Computed values

LAK on r²SCAN geometries run on amorphous Ga2O3, O atom (bonded to 3 Ga at 1.83 to 2.08 Å), defect-free, quenched sample 8 (remark: such values missed their lab check; a learned potential made the glass; the sign means little, as η is near 1) finished: oxygen-17 quadrupolar coupling C_Q = -4.96 MHz
r2SCAN meta-GGA run on amorphous Ga-Zn oxide (Ga:Zn = 5:1), O atom (bonded to 2 Ga and 1 Zn; 2.65 Å from the defect) at interstitial H (charge -1; as a hydroxyl; nearest metals Zn at 2.5 Å, Ga at 2.5 Å, Zn at 2.6 Å, Ga at 2.8 Å and Ga at 3.0 Å) (remark: such values missed their lab check; a learned potential made the glass; metals trap two of the electrons) finished: oxygen-17 quadrupolar coupling C_Q = 5.54 MHz, EFG asymmetry parameter η = 0.76
LAK on r²SCAN geometries run on amorphous In-Ga-Zn oxide (In:Ga:Zn = 5:1:6), O atom (bonded to 2 In and 2 Zn; 3.39 Å from the defect) at an O vacancy (charge 0; the missing O was bonded to 1 In and 2 Zn; nearest metals In at 1.3 Å, Zn at 1.7 Å, Zn at 2.7 Å, Zn at 2.8 Å and Zn at 3.2 Å) (remark: such values missed their lab check; a learned potential made the glass; includes a lasting rearrangement of the glass) finished: oxygen-17 quadrupolar coupling C_Q = -2.68 MHz
LAK on r²SCAN geometries run on amorphous In-Ga-Zn oxide (In:Ga:Zn = 2:1:3), O atom (bonded to 2 In and 2 Zn; 3.54 Å from the defect) at interstitial H (charge +1; as a hydroxyl; nearest metals In at 2.4 Å, Zn at 2.4 Å, Zn at 2.5 Å, Zn at 2.6 Å and Zn at 2.7 Å) (remark: such values missed their lab check; a learned potential made the glass) finished: oxygen-17 quadrupolar coupling C_Q = -2.29 MHz
r²SCAN with semicore states run on amorphous In-Zn-O with In:Zn = 1:1, O atom (bonded to 4 In at 2.13 to 2.40 Å), no defects, quench #6 (remark: such values missed their lab check; a learned potential made the glass) finished: oxygen-17 quadrupolar coupling C_Q = 2.31 MHz
LAK on r²SCAN geometries run on amorphous In-Ga-O with In:Ga = 1:2, O atom (bonded to 3 Ga; 3.56 Å from the defect) at interstitial H (charge -1; as H on metal; nearest metals In at 1.9 Å, In at 2.0 Å, Ga at 3.2 Å, Ga at 3.2 Å and In at 3.5 Å) (remark: such values missed their lab check; a learned potential made the glass; usually not the lowest form at this charge; includes a lasting rearrangement of the glass) finished: oxygen-17 quadrupolar coupling C_Q = 4.61 MHz
HSE06 on r²SCAN geometries run on amorphous In-Ga-O with In:Ga = 2:1, O atom (bonded to 3 In and 1 Ga; 3.82 Å from the defect) at an O vacancy holding two H (charge +2; as one H on metal and a hydroxyl; the missing O was bonded to 1 In and 2 Ga; nearest metals Ga at 2.0 Å, Ga at 2.1 Å, In at 2.4 Å, In at 3.0 Å and Ga at 3.7 Å) (remark: such values missed their lab check; a learned potential made the glass) finished: oxygen-17 quadrupolar coupling C_Q = -3.72 MHz
LAK on r²SCAN geometries run on non-crystalline In₂O₃, O atom (of a hydroxyl; neighbours In at 2.14 Å (which has 5 O), In at 2.28 Å (5 O), In at 2.34 Å (6 O); H at 1.027 Å; 1.03 Å from the defect) at interstitial H (charge +1; as a hydroxyl; nearest metals In at 2.6 Å, In at 2.7 Å, In at 2.7 Å, In at 2.9 Å and In at 2.9 Å) (remark: such values missed their lab check; a learned potential made the glass) finished: oxygen-17 quadrupolar coupling C_Q = -3.64 MHz, EFG asymmetry parameter η = 0.50
r2SCAN meta-GGA run on amorphous In-Ga-O with In:Ga = 1:1, O atom (bonded to 2 In and 1 Ga; 2.58 Å from the defect) at interstitial H (charge -1; as a hydroxyl; nearest metals Ga at 2.3 Å, Ga at 2.5 Å, In at 2.6 Å, Ga at 2.6 Å and In at 2.9 Å) (remark: such values missed their lab check; a learned potential made the glass; metals trap two of the electrons, and in HSE06 such forms are almost never as stable as charge +1; includes a lasting rearrangement of the glass) finished: oxygen-17 quadrupolar coupling C_Q = 5.91 MHz, EFG asymmetry parameter η = 0.43
HSE06 on r²SCAN geometries run on amorphous indium gallium zinc oxide with an atomic ratio of In:Ga:Zn = 1:3:2, O atom (bonded to 2 Ga and 1 Zn; 3.35 Å from the defect) at an O vacancy holding one H (charge +1; as H on metal; the missing O was bonded to 2 In and 1 Ga; nearest metals In at 1.9 Å, In at 2.1 Å, Ga at 2.8 Å, Zn at 3.3 Å and Ga at 3.4 Å) (remark: such values missed their lab check; a learned potential made the glass) finished: oxygen-17 quadrupolar coupling C_Q = 5.37 MHz
LAK on r²SCAN geometries run on amorphous In-Ga oxide (In:Ga = 3:1), O atom (bonded to 4 In at 2.19 to 2.36 Å), defect-free, quenched sample 6 (remark: such values missed their lab check; a learned potential made the glass) finished: oxygen-17 quadrupolar coupling C_Q = -2.53 MHz
LAK on r²SCAN geometries run on amorphous indium gallium zinc oxide with an atomic ratio of In:Ga:Zn = 1:1:2, O atom (bonded to 3 In and 1 Ga at 1.89 to 2.39 Å), no defects, quench #7 (remark: such values missed their lab check; a learned potential made the glass) finished: oxygen-17 quadrupolar coupling C_Q = 2.02 MHz
HSE06 on r²SCAN geometries run on amorphous Ga-Zn-O with Ga:Zn = 1:5, O atom (bonded to 1 Ga and 2 Zn; 2.87 Å from the defect) at an O vacancy (charge +2; the missing O was bonded to 4 Zn; nearest metals Zn at 2.1 Å, Zn at 2.4 Å, Zn at 2.6 Å, Zn at 3.0 Å and Ga at 3.2 Å) (remark: such values missed their lab check; a learned potential made the glass; includes a lasting rearrangement of the glass) finished: oxygen-17 quadrupolar coupling C_Q = 4.51 MHz
LAK on r²SCAN geometries run on amorphous Ga-Zn oxide (Ga:Zn = 1:2), O atom (bonded to 2 Ga and 1 Zn; 3.92 Å from the defect) at an O vacancy holding one H (charge +1; as H on metal; the missing O was bonded to 1 Ga and 2 Zn; nearest metals Ga at 1.7 Å, Zn at 2.0 Å, Zn at 2.1 Å, Ga at 3.0 Å and Zn at 3.4 Å) (remark: such values missed their lab check; a learned potential made the glass) finished: oxygen-17 quadrupolar coupling C_Q = 4.13 MHz
r2SCAN meta-GGA run on amorphous indium gallium zinc oxide with an atomic ratio of In:Ga:Zn = 2:1:2, O atom (bonded to 2 In and 1 Ga; 3.09 Å from the defect) at interstitial H (charge -1; as a hydroxyl; nearest metals Zn at 2.4 Å, In at 2.5 Å, Zn at 2.7 Å, In at 2.9 Å and In at 3.0 Å) (remark: such values missed their lab check; a learned potential made the glass; it may ionize in a larger cell; metals trap two of the electrons, and in HSE06 such forms are almost never as stable as charge +1) finished: oxygen-17 quadrupolar coupling C_Q = 6.29 MHz, EFG asymmetry parameter η = 0.34
HSE06 on r²SCAN geometries run on amorphous In-Zn-O with In:Zn = 5:1, O atom (neighbours Zn at 1.99 Å (which has 4 O), In at 2.09 Å (6 O), In at 2.18 Å (5 O), In at 2.41 Å (6 O); 2.6 Å from the defect) at interstitial H (charge -1; as H on metal; nearest metals In at 1.9 Å, In at 2.0 Å, In at 2.9 Å, In at 3.1 Å and In at 3.3 Å) (remark: such values missed their lab check; a learned potential made the glass; usually not the lowest form at this charge; includes a lasting rearrangement of the glass) finished: oxygen-17 quadrupolar coupling C_Q = -4.53 MHz, EFG asymmetry parameter η = 0.66
LAK on r²SCAN geometries run on amorphous indium gallium zinc oxide with an atomic ratio of In:Ga:Zn = 3:2:1, O atom (bonded to 4 In at 2.14 to 2.18 Å), no defects, quench #3 (remark: such values missed their lab check; a learned potential made the glass) finished: oxygen-17 quadrupolar coupling C_Q = -2.51 MHz
r2SCAN meta-GGA run on amorphous Ga-Zn-O with Ga:Zn = 1:1, O atom (bonded to 1 Ga and 2 Zn; to 2 Ga and 1 Zn without the defect; 3.07 Å from the defect) at an O vacancy (charge 0; the missing O was bonded to 2 Ga and 1 Zn; nearest metals Ga at 1.5 Å, Ga at 1.7 Å, Ga at 3.5 Å, Ga at 3.6 Å and Zn at 3.6 Å) (remark: such values missed their lab check; a learned potential made the glass; includes a lasting rearrangement of the glass) finished: oxygen-17 quadrupolar coupling C_Q = -3.54 MHz, EFG asymmetry parameter η = 0.69
HSE06 on r²SCAN geometries run on amorphous Ga-Zn-O with Ga:Zn = 2:1, O atom (bonded to 2 Ga and 2 Zn; 3.68 Å from the defect) at an O vacancy with one H 2.5 Å away (charge -1; as H on metal; the missing O was bonded to 2 Ga and 2 Zn; the metals nearest to the vacant site are Zn at 1.6 Å, Ga at 2.1 Å, Ga at 2.2 Å, Zn at 2.4 Å and Ga at 3.6 Å) (remark: such values missed their lab check; a learned potential made the glass; metals trap two of the electrons) finished: oxygen-17 quadrupolar coupling C_Q = -2.11 MHz
HSE06 on r²SCAN geometries run on amorphous In-Ga-Zn oxide (In:Ga:Zn = 3:1:2), O atom (bonded to 3 In; 3.45 Å from the defect) at interstitial H (charge -1; as a hydroxyl; nearest metals Ga at 2.3 Å, Zn at 2.6 Å, In at 2.7 Å, Ga at 2.8 Å and In at 2.8 Å) (remark: such values missed their lab check; a learned potential made the glass; it may ionize in a larger cell; metals trap two of the electrons, and in HSE06 such forms are almost never as stable as charge +1) finished: oxygen-17 quadrupolar coupling C_Q = 3.95 MHz
HSE06 on r²SCAN geometries run on amorphous In-Ga-O with In:Ga = 1:5, O atom (bonded to 3 Ga; 3.48 Å from the defect) (the higher in coupling of 2 such) at an O vacancy (charge +2; the missing O was bonded to 3 Ga; nearest metals Ga at 2.2 Å, Ga at 2.6 Å, Ga at 2.9 Å, Ga at 3.1 Å and Ga at 3.1 Å) (remark: such values missed their lab check; a learned potential made the glass) finished: oxygen-17 quadrupolar coupling C_Q = 6.58 MHz
r2SCAN meta-GGA run on amorphous In-Zn-O with In:Zn = 2:1, O atom (bonded to 4 In; 3.72 Å from the defect) at two interstitial H from a split H2 (charge 0; as one H on metal and a hydroxyl; the metals nearest to either H are Zn at 1.6 Å, Zn at 1.7 Å, In at 2.6 Å, Zn at 2.6 Å and In at 2.6 Å) (remark: such values missed their lab check; a learned potential made the glass) finished: oxygen-17 quadrupolar coupling C_Q = -1.44 MHz, EFG asymmetry parameter η = 0.28
LAK on r²SCAN geometries run on amorphous In-Zn-O with In:Zn = 1:3, O atom (bonded to 1 In and 3 Zn; 3.43 Å from the defect) at an O vacancy (charge +2; the missing O was bonded to 4 Zn; nearest metals Zn at 1.8 Å, Zn at 1.9 Å, Zn at 2.0 Å, Zn at 2.1 Å and Zn at 3.0 Å) (remark: such values missed their lab check; a learned potential made the glass; the sign means little, as η is near 1) finished: oxygen-17 quadrupolar coupling C_Q = -2.20 MHz
LAK on r²SCAN geometries run on amorphous indium gallium zinc oxide with an atomic ratio of In:Ga:Zn = 1:4:1, O atom (bonded to 1 In, 1 Ga and 1 Zn at 1.82 to 2.12 Å), no defects, quench #5 (remark: such values missed their lab check; a learned potential made the glass) finished: oxygen-17 quadrupolar coupling C_Q = 5.09 MHz
LAK on r²SCAN geometries run on amorphous In-Zn oxide (In:Zn = 1:2), O atom (bonded to 4 Zn; 3.15 Å from the defect) at an O vacancy (charge 0; the missing O was bonded to 1 In and 3 Zn; nearest metals Zn at 1.7 Å, In at 2.4 Å, Zn at 2.4 Å, Zn at 2.7 Å and Zn at 3.0 Å) (remark: such values missed their lab check; a learned potential made the glass) finished: oxygen-17 quadrupolar coupling C_Q = 1.60 MHz
HSE06 on r²SCAN geometries run on amorphous In-Ga-Zn oxide (In:Ga:Zn = 4:1:1), O atom (bonded to 3 In and 1 Zn; 2.86 Å from the defect) at an O vacancy with one H 3.5 Å away (charge -1; as H on metal; the missing O was bonded to 2 In and 1 Ga; the metals nearest to the vacant site are In at 1.7 Å, In at 1.8 Å, In at 2.1 Å, In at 3.0 Å and In at 3.6 Å) (remark: such values missed their lab check; a learned potential made the glass; it may ionize in a larger cell; metals trap two of the electrons, and in HSE06 such forms are almost never as stable as charge +1) finished: oxygen-17 quadrupolar coupling C_Q = 3.14 MHz
LAK on r²SCAN geometries run on melt-quenched amorphous InGaZnO₄ (quench rate 3 K/ps), O atom (bonded to 1 In, 1 Ga and 1 Zn at 1.81 to 2.03 Å), no defects, quench #6 (remark: such values missed their lab check; a learned potential made the glass) finished: oxygen-17 quadrupolar coupling C_Q = 4.47 MHz
LAK on r²SCAN geometries run on amorphous In-Zn-O with In:Zn = 1:5, O atom (bonded to 1 In and 2 Zn at 1.91 to 2.02 Å), no defects, quench #6 (remark: such values missed their lab check; a learned potential made the glass) finished: oxygen-17 quadrupolar coupling C_Q = 4.13 MHz
HSE06 on r²SCAN geometries run on amorphous indium gallium zinc oxide with an atomic ratio of In:Ga:Zn = 3:1:1, O atom (bonded to 2 In, 1 Ga and 1 Zn; to 1 In, 1 Ga and 1 Zn without the defect; 2.50 Å from the defect) at interstitial H (charge -1; as H on metal; nearest metals Ga at 1.8 Å, In at 1.9 Å, Zn at 3.0 Å, In at 3.4 Å and In at 3.4 Å) (remark: such values missed their lab check; a learned potential made the glass; usually not the lowest form at this charge; the sign means little, as η is near 1) finished: oxygen-17 quadrupolar coupling C_Q = 2.90 MHz
r2SCAN meta-GGA run on amorphous indium gallium zinc oxide with an atomic ratio of In:Ga:Zn = 10:1:1, O atom (bonded to 4 In; 3.87 Å from the defect) at interstitial H (charge -1; as H on metal; nearest metals In at 1.7 Å, In at 2.0 Å, In at 3.1 Å, In at 3.5 Å and Ga at 3.7 Å) (remark: such values missed their lab check; a learned potential made the glass; usually not the lowest form at this charge) finished: oxygen-17 quadrupolar coupling C_Q = 3.66 MHz, EFG asymmetry parameter η = 0.15
LAK on r²SCAN geometries run on amorphous indium gallium zinc oxide with an atomic ratio of In:Ga:Zn = 1:1:4, O atom (bonded to 2 In, 1 Ga and 1 Zn; 2.92 Å from the defect) at an O vacancy (charge 0; the missing O was bonded to 2 In and 2 Zn; nearest metals In at 1.5 Å, Zn at 1.8 Å, Zn at 2.2 Å, Ga at 3.0 Å and In at 3.1 Å) (remark: such values missed their lab check; a learned potential made the glass) finished: oxygen-17 quadrupolar coupling C_Q = -1.67 MHz